crystal; space group; theory; result
KLaCu2As2; P-3m1; r2SCAN meta-GGA; "shear modulus 33.9 GPa; Young's modulus 83 GPa"
zirconium niobium carbide (ZrNb3C4); No. 166; r2SCAN meta-GGA; energy of formation -0.74 eV/atom
LaIn5 intermetallic; No. 65; r2SCAN meta-GGA; bulk modulus 51 GPa
lithium magnesium bromide (Li2MgBr4); No. 65; r²SCAN+rVV10; "density 3.69 g/cm³; energy above competing phases -1 meV/atom; cohesive energy 3.30 eV/atom"